With DFT (PBEsol), we obtain for a neutral missing Sc atom (site 1 of 2) in Sc<sub>3</sub>InN<sub>4</sub> (scandium indium nitride) (Cmmm) (32 atoms per supercell, pure elements as reference) a formation enthalpy of 9.31 eV. Calculations on a neutral Ti-on-Mo antisite defect in TiMoN<sub>2</sub> (titanium molybdenum nitride) (P-3m1) (referenced to the elemental phases, 36 atoms per supercell, biaxial ε<sub>∥</sub> = +0.5% in (0001)) with MACE-MPA-0 (machine-learned potential) yield a formation enthalpy of -2.36 eV. With PBE+D3(BJ), we obtain for a neutral missing Hf atom (next to 3 Se and 3 Te) in HfTaSe<sub>3</sub>Te (Pm) (24 atoms per supercell, pure elements as reference) a formation enthalpy of 3.75 eV. Calculations on neutral Cu at an interstitial site in SiGe (C2/m) (in-plane biaxial strain of -1%, (11-20) orientation (pseudocubic {110}), 36-atom simulation cell, Si-rich growth conditions) with rSCAN (remark: doubtful: it includes the strain energy of another functional's geometry) yield a formation enthalpy of 1.84 eV. Calculations on a neutral missing N atom in w-BN (P6<sub>3</sub>mc) (supercell of 36 atoms, under nitrogen-rich conditions) with r2SCAN+rVV10 (remark: doubtful: it includes the strain energy of another functional's geometry) yield a formation enthalpy of 8.30 eV. With SCAN, we obtain for neutral interstitial O in SnSiO<sub>4</sub> (Pc) (24 atoms per supercell, pure elements as reference) (remark: doubtful: it includes the strain energy of another functional's geometry) a formation enthalpy of 1.29 eV. Calculations on a neutral missing In atom in InAlPSb (R3m) (28 atoms per supercell, pure elements as reference) with WC (remark: doubtful: it includes the strain energy of another functional's geometry) yield a formation enthalpy of 3.76 eV. Calculations on a neutral Al vacancy in Ni6AlBi (P4/mmm) (32-atom cell, from the pure elements) with PET-OMat-S (machine-learned potential) yield a formation enthalpy of 3.63 eV. With DFT-LDA, we obtain for neutral H at an interstitial site in Sn<sub>3</sub>SSe<sub>5</sub> (P31m) (27 atoms per supercell, pure elements as reference) (remark: doubtful: it includes the strain energy of another functional's geometry) a formation enthalpy of 0.06 eV. Calculations on a neutral Pt-on-Ni antisite defect (next to 1 Co, 4 Fe and 7 Pt) in Fe<sub>3</sub>CoPt<sub>5</sub>Ni<sub>3</sub> intermetallic (P2/m) (24 atoms per supercell, pure elements as reference) with DFT (PBE) yield a formation enthalpy of 0.15 eV. With DFT (r2SCAN), we obtain for neutral Li at an interstitial site in alpha-cristobalite-like CO<sub>2</sub> (supercell of 24 atoms, under oxygen-rich conditions) a formation enthalpy of 1.16 eV. Calculations on neutral interstitial H in NaH (sodium hydride) (I4/mmm) (biaxially strained by +0.5% in the (001) plane, supercell of 32 atoms, hydrogen-rich) with r2SCAN+rVV10 (remark: doubtful: it includes the strain energy of another functional's geometry) yield a formation enthalpy of 1.92 eV.